Simulation summary

compound & space group & method & magnetic moment [μB per atom] \\
\hline
dicalcium manganate & I4$_{1}$/acd & r2SCAN+U & 0.00 \\
Cr$_{5}$Se$_{8}$ & C2/m & r2SCAN meta-GGA & 1.08 \\
BaCaZn & P4/nmm & r2SCAN+rVV10 & 0.02 \\
YbCuSi & P6$_{3}$/mmc & r2SCAN meta-GGA & 0.00 \\
Ba$_{2}$TiNbO$_{6}$ & Fm$\bar{3}$m & r2SCAN meta-GGA & 0.00 \\
NiMn$_{2}$O$_{6}$ & P$\bar{3}$1m & r2SCAN meta-GGA & 0.22 \\
iron(II) tantalate & P4$_{2}$/mnm & r2SCAN+U & 0.00 \\
2H-tantalum diselenide & P6$_{3}$/mmc & r2SCAN+rVV10 & 0.00 \\